Simulation summary

r2SCAN+rVV10 run on Nb3Te4 in P63/m, no. 176, single manganese impurity atom (remark: it replaces Nb) finished: solution energy E_sol at solute saturation = 0.85 eV, solute relaxation volume = 2.9 Å³ per solute atom, solute magnetic moment = 3.9 μ_B
r2SCAN+rVV10 run on TlErS2 (10-110) in R-3m, no. 166, S-terminated, with TlEr beneath (remark: 4f levels left out) finished: tensile surface stress τ averaged over in-plane directions = 0.3 N/m
r2SCAN with HSE06 band edges run on disodium triselenide (Na2Se3) in Pnma, no. 62 finished: p-type doping limit above the VBM = -0.52 eV
r2SCAN+U run on Y2MgMnO6 in C2/m, (31-1) surface, ending in 2 O over O finished: specific surface energy = 1.4 J m⁻²
r2SCAN+rVV10 run on Ba2O in P4/nmm, (100) surface, ending in half a plane of Ba2O over Ba2O finished: out-of-plane displacement of outer oxygen atoms (positive away from the slab centre) = -0.26 Å
r2SCAN+rVV10 run on BiSiTe3 (11-26) in P-31m, no. 162, terminated by 1.5 Te (out of BiSiTe3), with Si0.5Te1.5 (out of BiSiTe3), BiSi0.5Te1.5 (out of BiSiTe3), BiSiTe1.5 (out of BiSiTe3) and BiSiTe3 beneath, from the bulk band edges finished: electron affinity = 4.3 eV
r2SCAN with HSE06 band edges run on rutile MgF2 in P42/mnm, Al on Mg's site, in the growth that favours it most (remark: further charges may be stable) finished: formation energy (E_F = E_g/2) = -1.43 eV
r2SCAN+rVV10 with HSE06 band edges run on SrIn2P2 in P63/mmc, no. 194, Se-on-P substitution, defect formation energy minimized over growth conditions (remark: further charges may be stable) finished: formation energy (E_F = E_g/2) = 1.27 eV